Simulation summary

Q: What does HSE06 on r2SCAN geometries give for a Ga atom (bonded to 3 O and 1 H; to 4 O without the defect; 1.84 Å from the defect) at an O vacancy holding one H (charge -1; as H on metal; the missing O was bonded to 2 Ga and 1 Zn; nearest metals Ga at 1.8 Å, Ga at 1.9 Å, Zn at 2.4 Å, Zn at 3.1 Å and Zn at 3.3 Å) in InGaZnO4 in a low-density amorphous state at 5.24 g/cm³ (remark: such values missed their lab check; a learned potential made the glass; metals trap two of the electrons, and in HSE06 such forms are almost never as stable as charge +1)?
A: The ⁷¹Ga quadrupole coupling C_Q (eQV_zz/h) is 39.7 MHz.

Q: What does transition-state theory on optB88-vdW//r2SCAN+rVV10 give for the reaction O-H* + Ru(EtCp)(dmpd) → O-Ru(EtCp)* + Hdmpd (Ru(EtCp)(dmpd) = (2,4-dimethylpentadienyl)(ethylcyclopentadienyl)ruthenium) at a full inhibitor layer of (dimethylamino)trimethylsilane (bound by SiMe3(NMe2) + H* → SiC3H9* + C2H7N; 2.8 per nm²) on amorphous SiO2 with 4.1 OH per nm² (1.45 nm² cell, gas at 10 Pa) (remark: not checked against measurements; from a constrained structure, not a true saddle; one patch of a glass that a learned potential made; the slab has a lower form; with estimated vibrations)?
A: The log10(net TOF / s⁻¹) at 150 °C, without competing reactions is -23.3, the log10(net TOF / s⁻¹) at 250 °C, without competing reactions is -19.2 and the log10(net TOF / s⁻¹) at 350 °C, without competing reactions is -16.4.